DFT results

crystal; case; theory; remark; quadrupole coupling C_Q of ¹⁷O [MHz]; field-gradient asymmetry η
amorphous InGaZnO4 of low density (4.75 g/cm³); O atom (bonded to 2 In and 1 Ga at 1.86 to 2.15 Å), defect-free, quenched sample 4; DFT-r2SCAN; "such values missed their lab check; a learned potential made the glass"; 6.06; 0.54